First-principles data

At the DFT-r2SCAN level, As impurity at the Sigma 3 (111) symmetric tilt boundary about [1-10] in bcc Mo (A = 0.69 nm² per solute) (remark: this method missed its lab check) shows a min E_seg vs. substitutional solute in bulk Mo (E_seg < 0: segregation favored) of -1.29 eV.

At the DFT-r2SCAN level, interfacial Br at coincident Mo(001)/TiN(001) (substitutional solute on the Mo sublattice at 1.8 Å from the interfacial plane, 0.79 nm² per solute, 8:9 supercell matching, rotation 45°, in-plane strain in TiN of -0.7% and -0.7%) (remark: not checked against measurements; an idealized interface, with no sites tried inside the TiN) shows a segregation energy relative to a substitutional site in bulk Mo (negative = favorable segregation) of -3.02 eV.